Computed values

1. SiO$_{2}$ on (001) silicon (model 3), Si atom (bonded to 1 H at 1.47 Å and 3 Si at 2.32 to 2.33 Å; bonded to the added H; 2.1 Å into the Si from the interface) at a Si vacancy with added 4 H (charge 0; 3.4 Å into the Si from the interface) in a stack: HSE06 ΔSCF (remark: atoms' shifts narrowly missed their lab check; one small model of the interface; the frozen core made Si's shifts 12% too large in test molecules) BE(Si 2p) − mean BE(Si 2p inside defect-free Si) -0.19 eV